formula  case  method  remark  result
Cl/NH-terminated β-Si3N4(0001) (6.0 Cl nm⁻², 6.0 NH nm⁻²)  reaction Cl* + aniline → NHPh* + HCl, lateral cell area 1.50 nm², under 10 Pa of gas  transition-state theory on rev-vdW-DF2//r2SCAN+rVV10  this method missed its lab check on sticking probabilities  log10 of the net rate per site in s⁻¹, ignoring competing reactions (150 °C) -18.2; log10 of the net rate per site in s⁻¹, ignoring competing reactions (250 °C) -15.1; log10 of the net rate per site in s⁻¹, ignoring competing reactions (350 °C) -12.9; log10 of the net rate per site in s⁻¹, ignoring competing reactions (450 °C) -11.3
non-crystalline SiO2 with 4.1 surface OH groups per square nanometer  reaction O-[C5H13O2Si]* + Ru(EtCp)2 → O-Ru(EtCp)* + [C5H13O2Si]EtCp (Ru(EtCp)2 = bis(ethylcyclopentadienyl)ruthenium) at a full inhibitor layer of trimethoxy(propyl)silane (bound by Si(nPr)(OMe)3 + H* → SiC5H13O2* + CH4O; 2.8 per nm²), less one molecule per cell,, lateral cell area 1.45 nm², under 10 Pa of gas  transition-state theory on rev-vdW-DF2//r2SCAN+rVV10  not checked against measurements; from a constrained structure, not a true saddle; one patch of a glass that a learned potential made; the final products' energy is unknown; the slab has a lower form; with estimated vibrations  log10 of the net rate per site in s⁻¹, ignoring competing reactions (150 °C) -56.8; log10 of the net rate per site in s⁻¹, ignoring competing reactions (250 °C) -46.6; log10 of the net rate per site in s⁻¹, ignoring competing reactions (350 °C) -39.6
W(110) (clean surface)  reaction HfCp2Me2 → Hf(C5H5)2Me* + Me* (HfCp2Me2 = bis(cyclopentadienyl)dimethylhafnium), lateral cell area 1.13 nm², under 10 Pa of gas  transition-state theory on r2SCAN+rVV10  this method missed its lab check on sticking probabilities; the adsorbed molecule has a nearly broken bond; the product can fall back, so it assumes a further step that takes 1 s  log10 of the net rate per site in s⁻¹, ignoring competing reactions (150 °C) -12.8; log10 of the net rate per site in s⁻¹, ignoring competing reactions (250 °C) -10.2; log10 of the net rate per site in s⁻¹, ignoring competing reactions (350 °C) -8.4; log10 of the net rate per site in s⁻¹, ignoring competing reactions (450 °C) -7.1
Ru(0001) (clean surface)  reaction Hf(NEtMe)4 → Hf(NEtMe)3* + NEtMe* (Hf(NEtMe)4 = tetrakis(ethylmethylamido)hafnium) at a full inhibitor layer of butanal (bound by butanal → C4H7O* + ½ H2; 3.8 per nm²), lateral cell area 1.57 nm², under 10 Pa of gas  transition-state theory on r2SCAN+rVV10  not checked against measurements; from a constrained structure, not a true saddle; the final products' energy is unknown; the inhibitors move aside, over an unknown barrier; with estimated vibrations  log10 of the net rate per site in s⁻¹, ignoring competing reactions (150 °C) -25.4; log10 of the net rate per site in s⁻¹, ignoring competing reactions (250 °C) -21.9; log10 of the net rate per site in s⁻¹, ignoring competing reactions (350 °C) -19.5
non-crystalline Al2O3 with 7.2 surface OH groups per square nanometer  reaction [C4H7O2]* + Mo(CO)6 → [C4H7O2]Mo(CO)5* + CO at a full inhibitor layer of butanoic acid (bound by nPrCOOH + OH* → C4H7O2* + H2O; 4.5 per nm²), lateral cell area 1.11 nm², under 10 Pa of gas  transition-state theory on optB88-vdW//r2SCAN+rVV10  not checked against measurements; one patch of a glass that a learned potential made; the slab has a lower form; with estimated vibrations  log10 of the net rate per site in s⁻¹, ignoring competing reactions (150 °C) -12.5; log10 of the net rate per site in s⁻¹, ignoring competing reactions (250 °C) -10.1; log10 of the net rate per site in s⁻¹, ignoring competing reactions (350 °C) -8.5
amorphous HfO2 with 6.7 OH per nm²  reaction [C4H10O3P]H* + Hf(MeCp)2Me(OMe) → [C4H10O3P]Hf(MeCp)2(OMe)* + CH4 (Hf(MeCp)2Me(OMe) = methoxo(methyl)bis(methylcyclopentadienyl)hafnium) at a full inhibitor layer of butylphosphonic acid (bound by BuPO3H2 + OH* → PC4H10O3* + H2O; 3.3 per nm²), 1.19 nm² cell, gas at 10 Pa  transition-state theory on r2SCAN+rVV10  not checked against measurements; one patch of a glass that a learned potential made; other bonds change too; with estimated vibrations  log10 of the net rate per site in s⁻¹, ignoring competing reactions (150 °C) -3.9; log10 of the net rate per site in s⁻¹, ignoring competing reactions (250 °C) -3.6; log10 of the net rate per site in s⁻¹, ignoring competing reactions (350 °C) -3.5